Simulation summary

| Crystal | Symmetry | Case | Method | Remark | Result |
|---|---|---|---|---|---|
| tungsten on the gallium site with added fluorine near the interface of a-HfO2 on a-InGaZnO4 | - | 2.8 Å into the amorphous InGaZnO4 from interface 1 | HISS | one site in one model; the glass itself may hold the carrier; its depth differs with its charge; not checked against measurements | transition level above valence band of amorphous InGaZnO4 (+2/+1) 3.45 eV |
| Nb3Al | Pm-3n | O at a vacancy of Nb near Nb on Al's site | RPBE + defect scattering theory | not checked against measurements; the lattice has imaginary phonons in one or more functionals; may not be converged with the cell's size; may depend on the cell's size | residual resistivity in the dilute limit 56.9 μΩ cm per at.% |
| single Co atom adsorbed on the Cu(110) surface at a biaxial tensile strain of 3% | - | - | transition-state theory on RPBE with r2SCAN+rVV10's prefactor | not checked against measurements; the adatom is metastable, as it's lower once it enters or rearranges the surface | rate per path of hopping in the second easiest direction (25 °C) 4.1e-09 s⁻¹; rate per path of hopping in the second easiest direction (100 °C) 6.3e-05 s⁻¹; rate per path of hopping in the second easiest direction (250 °C) 3.8 s⁻¹; rate per path of hopping in the second easiest direction (400 °C) 1700 s⁻¹ |
| Ni2Si | Pnma | In migration by the interstitial mechanism, axes b < a < c | r2SCAN | not checked against measurements | migration barrier (along [010]) 1.83 eV; migration barrier (in all three dimensions) 2.08 eV; solution energy at the highest saddle (against bulk In) 6.90 eV |
| α-cristobalite SiO2(101) with 4.9 single silanols per nm² | - | reaction O-SiI3* + H2O → O-SiI2(OH)* + HI (co-reactant's ligand exchange; following O-H* + SiI4 → O-SiI3* + HI; the grafted Si is bonded to one O of the surface), 1.63 nm² cell | HSE06-D3(BJ)//r2SCAN+rVV10 with a ωB97M-V cluster correction | not checked against measurements | adsorption energy before reaction (negative if bound) -0.72 eV; reaction energy (from the separated reactants to the separated products) -0.41 eV; reaction energy (from the separated reactants to the adsorbed products, before desorption) -0.94 eV; desorption energy of the gaseous product 0.52 eV |
| Al(CH3)2Cl(ads) on Al3Ti(110) with Al termination and a precoverage of 17.1 Al/nm² | - | 1.4 nm² cell | optB88-vdW//rev-vdW-DF2 | the same calculation in rev-vdW-DF2 missed its lab check on clean surfaces; an adsorbate has partly split; an adsorbed state may be short-lived | change in adsorption energy from the clean surface (positive if weaker) -0.01 eV |
| a-InGaZnO (In:Ga:Zn = 1:1:4) | - | O atom (bonded to 2 In and 2 Zn; 3.31 Å from the defect) at an O vacancy holding two H (charge +2; as one H on metal and a hydroxyl; the missing O was bonded to 2 In and 2 Zn; nearest metals In at 1.9 Å, Zn at 2.1 Å, Zn at 2.2 Å, Ga at 3.1 Å and In at 3.2 Å) | LAK on r2SCAN geometries | such values missed their lab check; a learned potential made the glass | quadrupole coupling C_Q of ¹⁷O -2.02 MHz |
| free-standing (010) slab of monoclinic (P21/c) ZrO2 with 6 cation layers | - | with 1 × (3 O replaced by 2 N) on each face per 27 Å² cell | r2SCAN+rVV10 | not checked against measurements | spacing between cation layers 1 and 2 (counted from the surface, mean of both faces) 2.165 Å |